Computed values

1. C10H8ClP3 in P-1: PBEsol+D3 reciprocal of the direction-averaged inverse hole effective mass 1.954 m₀
2. Sn2H2Cl4 in P21/c: r²SCAN (remark: doubtful) reciprocal of the direction-averaged inverse hole effective mass 2.432 m₀
3. C2I4O2Pt2 in C2/c, under an applied pressure of 6 GPa: rVV10 reciprocal of the direction-averaged inverse hole effective mass 1.423 m₀
4. Ca2Ti2S3O3 in Fmm2: HSE (remark: doubtful) reciprocal of the direction-averaged inverse hole effective mass 0.472 m₀
5. C6H8N2O2 in P21/c, biaxial ε∥ = -1.2%, (001) plane: optB88-vdW reciprocal of the direction-averaged inverse hole effective mass 2.996 m₀
6. CaMg3Ge8O20 in Pm: SG4 reciprocal of the direction-averaged inverse hole effective mass 2.637 m₀, median of the optical transition energies 9.995 eV
7. C7H7FN2S in P-1, under an applied pressure of 2 GPa: r²SCAN+D4 reciprocal of the direction-averaged inverse hole effective mass 3.126 m₀
8. BaSrZrTiO6 in F-43m, uniaxial [001] strain of +1.5%: r²SCAN (remark: doubtful) reciprocal of the direction-averaged inverse hole effective mass 1.266 m₀
9. hexagonal WO3 in P6/mmm: GGA-PBEsol (remark: doubtful) reciprocal of the direction-averaged inverse hole effective mass 1.866 m₀
10. monoclinic benzene (C6H6) in P21/c, +3% biaxial strain in the (001) plane: optB88-vdW (remark: doubtful) reciprocal of the direction-averaged inverse hole effective mass 2.889 m₀
11. C18H14O2Se2 in P-1: rVV10 (remark: doubtful) reciprocal of the direction-averaged inverse hole effective mass 1.448 m₀
12. LaSnSbO6 in P-31m: LAK reciprocal of the direction-averaged inverse hole effective mass 2.330 m₀
13. MgZn5S4Se2 in P3m1: r²SCAN reciprocal of the direction-averaged inverse hole effective mass 0.459 m₀
14. OsO4 in I-42m, at 1 GPa: MVS (remark: doubtful) reciprocal of the direction-averaged inverse hole effective mass 4.857 m₀
15. PbGeSO6 in P312: GGA-PBEsol reciprocal of the direction-averaged inverse hole effective mass 0.596 m₀, Hill shear modulus 60.87 GPa, modulus of elasticity (Hill average) 158.3 GPa, elastic modulus C11 282.1 GPa, elastic modulus C12 120.8 GPa
16. C10H12N2Te4 in P-1: rVV10 reciprocal of the direction-averaged inverse hole effective mass 1.280 m₀
17. indium gallium aluminum arsenide InGa2Al3As6 in P3m1: r²SCAN reciprocal of the direction-averaged inverse hole effective mass 0.264 m₀
18. lithium indium nickel fluoride Li2InNiF8 in Cmmm: rev-vdW-DF2 (remark: doubtful) reciprocal of the direction-averaged inverse hole effective mass 4.920 m₀
19. manganese tin fluoride MnSnF6 in P-1: GGA-PBEsol (remark: doubtful) reciprocal of the direction-averaged inverse hole effective mass 2.663 m₀
20. Rb2TlPO4 in Imm2: GGA-PBEsol (remark: doubtful) reciprocal of the direction-averaged inverse hole effective mass 1.587 m₀
21. NaCuHgSiS4 in I-4: GGA-PBEsol reciprocal of the direction-averaged inverse hole effective mass 1.486 m₀
22. yttrium indium hafnium oxide YInHf2O7 in Imma: r²SCAN+rVV10 (remark: doubtful) reciprocal of the direction-averaged inverse hole effective mass 1.112 m₀
23. Ga3Al2As4Sb in Cm: LAK reciprocal of the direction-averaged inverse hole effective mass 0.208 m₀
24. Si4H8N2S2 in C2/c: DFT-LDA (remark: doubtful) reciprocal of the direction-averaged inverse hole effective mass 4.190 m₀